DFT results

Q: What does CCSD(T)//ωB97X-D3(BJ) give for the addition MoOCl₄(g) + HCl(g) → Mo(OH)Cl₅(g) (remark: not checked against measurements)?
A: The heat of reaction ΔH at 298 K is 98.5 kJ/mol.

Q: What does CCSD(T)//PBE0-D3(BJ) give for the gas-phase reaction LaI3 + H2O → LaI2(OH) + HI (remark: not checked against measurements)?
A: The heat of reaction at 298 K (ΔH, negative if exothermic) is 33.9 kJ/mol.

Task: estimate the optB88-vdW//PBE0-D3(BJ) result for the gas-phase reaction C2H6 → 2 CH3.
Answer: ΔH_rxn at 298 K 366.0 kJ/mol

Q: What does optB88-vdW//PBE0-D3(BJ) give for the gas-phase reaction Al(N(CH3)2)2Br → Al(N(CH3)2)(CH3N)Br + CH3 (remark: not checked against measurements)?
A: The ΔH_rxn at 298 K is 347.2 kJ/mol.